DFT results

Calculations on TlGa3(BO3)4 (R-3c) with r²SCAN+rVV10 yield a me* of 0.65 m₀.
With r²SCAN, we obtain for GdBeBO4 (P1) a formation energy per atom of -3.15 eV per atom.